monoclinic Hf0.5Zr0.5O2:(N,F) (P21/c, N on 3.12% and F on 3.12% of anion sites), fully relaxed Hf16Zr16O60N2F2 supercell, one special quasi-random structure | DFT-HSE06 (remark: not checked against measurements) | theoretical band gap E_g (counting any defect levels) 5.16 eV
Cu(P(CH3)3)(acac) adsorbed on Al-terminated θ-CuAl2(001) precovered with 21.9 Cu per nm², 1.83 nm² cell, acac: acetylacetonate | rev-vdW-DF2 (remark: the surface itself rearranges; a bond is so stretched that an adsorbate may be little more than its pieces; the layer rearranges into a lower form than its reference; an adsorbed state may be short-lived; it may split as it lands; the layer is metastable) | carbon–phosphorus bond length in the adsorbate 1.83 Å
wurtzite GaN, Cd_Ga–Fe_Ga pair, charge -1, spin 5/2, about Cs symmetry, nucleus: Cd with 4 N at 2.17 to 2.19 Å, part of the defect, 3.19 Å from the atom with the most spin | DFT-HSE06 (remark: the isotropic part lacks core polarization) | ¹¹¹Cd isotropic hyperfine coupling constant -3.36 MHz | axial hyperfine parameter b of ¹¹¹Cd (defined by A∥ = a + 2b) -1.67 MHz
short-circuited RuAl(110)/Hf0.5Zr0.5O2(001)/RuAl(110) capacitor with a ferroelectric Pca2_1 film, 8 cation planes thick, ordered alloy, CsCl-type RuAl strained to fit the film, abrupt single-domain model, polarization counted from cubic fluorite, with 1/2 O added and 1/2 H added for each outermost cation at its top interface, polarized toward the top interface, at the interface that the polarization points away from | r2SCAN+rVV10 (remark: not checked against measurements) | N_contacts/A for Zr(film)–Ru(electrode) 6.3 per nm² | length of the shortest contact between zirconium in the film and ruthenium in the electrode 2.72 Å | average contact length d_avg from zirconium in the film to ruthenium in the electrode 3.27 Å | N_contacts/A for Hf(film)–Ru(electrode) 6.3 per nm² | length of the shortest contact between hafnium in the film and ruthenium in the electrode 2.77 Å | average contact length d_avg from hafnium in the film to ruthenium in the electrode 3.32 Å
glassy GeSe2, reaction Ge-Se + HBr → Ge-Br + H-Se of one molecule with one Ge-Se bond, scission of a representative 2.36 Å bond, with 4 Se around the attacked germanium and 2 Ge subtending 102° at the leaving selenium | r2SCAN on r2SCAN+rVV10 geometries (remark: the same calculation in r2SCAN+rVV10 missed its lab check on reaction energies; a learned potential made the glass) | energy of the product minus that of the free molecule plus the empty glass 0.66 eV
Ta(NtBu)(NEt2)3 adsorbed on Si0.5Ge0.5(100)-(2×1), with one Cl on each dimer atom, molecular adsorption, coverage 0.41 nm⁻² | HSE06-D3//r2SCAN+rVV10 (remark: not checked against measurements; the gap nearly closes, so it's sensitive to the cell and method; one random arrangement of the alloy) | adsorption energy (negative if bound) -0.79 eV
BiSbTe3 (space group P2/m), Ga_Sb defect, ordered phase of the alloy | DD-RSH-CAM | minimum Ga–Te interatomic distance in charge state 0 2.69 Å | Ga displacement from the ideal lattice site, charge state 0 0.64 Å | minimum Ga–Te interatomic distance in charge state -2 3.03 Å | Ga displacement from the ideal lattice site, charge state -2 0.02 Å
a-In–Ga–Zn–O with cation ratio In:Ga:Zn = 3:1:1, O atom (bonded to 2 In and 1 Ga; 3.00 Å from the defect) at interstitial H (charge -1; as H on metal; nearest metals Zn at 1.6 Å, In at 2.3 Å, In at 2.6 Å, Zn at 3.7 Å and Ga at 3.7 Å) | LAK on r2SCAN geometries (remark: such values missed their lab check; a learned potential made the glass; usually not the lowest form at this charge; includes a lasting rearrangement of the glass) | ¹⁷O NMR quadrupolar coupling parameter C_Q 4.20 MHz
uncovered Nb(110) surface, reaction W(CO)6 → W(CO)5* + CO* (dissociative adsorption), in-plane supercell area 1.23 nm² | r2SCAN+rVV10 | ZPE shift of the initial-state adsorption energy (before reaction) -0.09 eV
Mo (space group Im-3m), I hopping between interstitial positions, HI and H2 partial pressures of 1 bar each, dilute-solution approximation, compound formation neglected | RPBE + harmonic transition-state theory on rescaled r2SCAN geometries and vibrations (remark: not checked against measurements; the small cell strains the interstitial, raising its energy; the small cell strains the saddle, raising its energy) | log₁₀ of the permeability Φ (atoms m⁻¹ s⁻¹) at 100 °C -136.1 | log₁₀ of the permeability Φ (atoms m⁻¹ s⁻¹) at 400 °C -68.3 | log₁₀ of the permeability Φ (atoms m⁻¹ s⁻¹) at 800 °C -36.7
PdSi (space group Pnma), MnP-type structure, axes b < a < c, in shear on (010) along [100], other stresses relaxed | DFT-r2SCAN | smallest palladium–silicon separation at maximum stress between atoms that were neighbours at zero strain 2.43 Å | longest Pd-Si distance at maximum stress among pairs that are neighbours in the undeformed lattice 3.14 Å | shortest Si–Si bond length at peak stress among bonds present in the unstrained crystal 2.59 Å | length of the longest original Si–Si bond at the stress maximum 2.84 Å | shortest Pd–Pd bond length at peak stress among bonds present in the unstrained crystal 2.84 Å | length of the longest original Pd–Pd bond at the stress maximum 2.99 Å
a-In–Ga–Zn–O with cation ratio In:Ga:Zn = 2:1:1, H on metal at an O vacancy holding one H (charge -1; with two electrons trapped on metals) | LAK on r2SCAN geometries (remark: such values missed their lab check, which had only other elements; a learned potential made the glass; most sites may ionize in a larger cell; some sites aren't minima in HSE06; some sites include a lasting rearrangement of the glass; most sites are probably less stable than at charge +1) | site-averaged ²H quadrupolar coupling magnitude abs(C_Q) over 5 sites bonded to 1 In and 1 Ga 0.070 MHz | site-averaged ²H quadrupolar coupling magnitude abs(C_Q) over 7 sites bonded to 1 In and 1 Zn 0.061 MHz | site-averaged ²H quadrupolar coupling magnitude abs(C_Q) over 3 sites bonded to 1 In and 2 Zn 0.042 MHz
intermediate of the gas-phase ligand exchange Rh(C2H4)2(acac) + AlCl3 → Rh(C2H4)2Cl + Al(acac)Cl2, singlet, with both the old and the new bonds; acac: acetylacetonate | ωB97M-V//ωB97X-D3(BJ) (remark: not checked against measurements) | ΔH(298 K) relative to separated reactants -147.4 kJ/mol
Al2Pt (space group Fm-3m), Ag_Pt defect, chemical potentials bounded by the elemental phases or spontaneous vacancy formation, competing compounds not considered | RPBE on r2SCAN geometries (remark: not checked against measurements) | Ag impurity formation energy in the Pt-rich limit, referenced to bulk Ag 2.58 eV | Ag impurity formation energy in the Al-rich limit, referenced to bulk Ag -0.06 eV
Ge(100)(2×1)-Br, one Br atop each dimer atom, etch step (*Ge)2(*GeBr)GeBr + Cl(g) → (*Ge)2GeBrCl + *GeBr• (Cl• breaking the Ge-Ge dimer bond), 1.28 nm² slab cell | HSE06-D3(BJ)//r2SCAN+rVV10 (remark: this method missed its lab check on barriers; a barrierless path may exist; semilocal DFT tends to lower or remove radicals' barriers) | energy barrier for the back reaction 0.17 eV
one additional Rh atom in a low-density amorphous SiO2 network, net charge +1, mean of the cells | DFT-r2SCAN (remark: not checked against measurements; the glass is a bond-switching model) | overall barrier to travel 10 Å from the most stable position 0.66 eV
zinc-blende GaAs, O_As–Si_Ga pair, charge +1, spin 1/2, about C1 symmetry, nucleus: O with 1 Si at 1.62 Å and 1 Ga at 1.98 Å, part of the defect, 3.08 Å from the atom with the most spin | PBEsol on HSE06 geometries (remark: this charge is never the stable one) | ¹⁷O isotropic hyperfine coupling constant -88.7 MHz | anisotropic part b of the ¹⁷O hyperfine interaction (A∥ = a_iso + 2b) -4.12 MHz | C_Q(¹⁷O) -5.34 MHz | Voronoi atomic spin population ρ 0.071 electrons
α-In2Se3-type single layer of AlInS2Se whose five atomic planes run S, Al, Se, In, S from the bottom up, relaxed from a polar start, tetrahedral metal below and octahedral metal above | HSE06 on r2SCAN+rVV10 geometries (remark: not checked against measurements; another form is lower than the polar one) | out-of-plane polarization P_2D (positive upward) -16.84 pC/m | electric potential of the vacuum above relative to the vacuum below -1.902 V
a-In–Ga–Zn–O with cation ratio In:Ga:Zn = 2:1:2, nearest metal to an H on metal at an O vacancy holding one H (charge -1; with two electrons trapped on metals) | LAK ΔSCF on r2SCAN geometries (remark: not checked against measurements; a learned potential made the glass; without the cell's charged background, about 0.2 eV higher per unit of positive charge; most sites may ionize in a larger cell; some sites aren't minima in HSE06; some sites include a lasting rearrangement of the glass; most sites are probably less stable than at charge +1) | average In 3d binding energy shift for 10 sites occupied by In, with respect to the In average in the defect-free film -0.13 eV | lowest shift in In 3d core-electron binding energy (ΔCEBE) among 10 indium sites, measured from the indium mean in the defect-free film -0.42 eV | shift in In 3d core-electron binding energy (ΔCEBE) from the In average of the film without defects, maximum of 10 indium sites 0.21 eV | chemical shift of the In 3d binding energy with respect to its average in the defect-free film, averaged over the 3 In atoms bound to 4 O and 1 H -0.18 eV | chemical shift of the In 3d binding energy with respect to its average in the defect-free film, averaged over the 7 In atoms bound to 5 O and 1 H -0.11 eV
excess In atom in non-crystalline La2Si2O7, charge +2, Fermi level at the gap centre, ⟨lowest-energy site⟩ averaged over the simulation cells | HSE06 on r2SCAN geometries (remark: not checked against measurements; a learned potential made the glass) | solution energy relative to a free In atom -1.16 eV
Ta(110) (clean surface), N atom (in C6H18HfN3; bonded to 2 C and Hf) of the adsorbed product of the step Hf(NMe2)4 → Hf(NMe2)3* + NMe2*, at a coverage of 0.81/nm² | RPBE ΔSCF on r2SCAN+rVV10 geometries (remark: not checked against measurements; the product may have lower forms; the hole is probably overscreened in this small cell; a charge-transfer final state, so the main line may lie higher) | BE(N 1s) + Φ(adsorbate-free surface) − BE(N 1s, N bonded to 2 C and Hf in Hf(NMe2)4 gas) -0.03 eV
interstitial H in non-crystalline Ga-Zn oxide of metal ratio Ga:Zn = 1:2, N = 156 atoms, sample 5 | HSE06 + transition-state theory with r2SCAN prefactors (remark: a learned potential made the glass; the activation energy is too high, to judge by measurements) | log10 of the defect diffusion coefficient in cm²/s at 100 °C, with the Fermi level at the CBM and trapping at charge -1 -19.7 | log10 of the defect diffusion coefficient in cm²/s at 200 °C, with the Fermi level at the CBM and trapping at charge -1 -15.9 | log10 of the defect diffusion coefficient in cm²/s at 300 °C, with the Fermi level at the CBM and trapping at charge -1 -13.5
bare Ni(111), ordered monolayer of the carboxylic acid C13H10O2 (R-COOH → RCOO* + ½ H2, R = biphenyl-4-yl), 3.85 molecules per nm², 2 per cell | optB88-vdW on rev-vdW-DF2 geometries (remark: not checked against measurements; uncertain by about 0.2 μB) | change in spin moment of the ferromagnetic slab upon adsorption 0.1 μB per molecule
bare (110) surface of RuAl, ordered monolayer of the amine C18H39N (R-NH2 → RNH2*, R = octadecyl), 3.99 molecules/nm², 1 per cell | rev-vdW-DF2 (remark: this kind of calculation missed its lab check; r2SCAN+rVV10's magnetism here may be an artefact; such changes were mostly too negative) | work function shift ΔΦ on coating -2.60 eV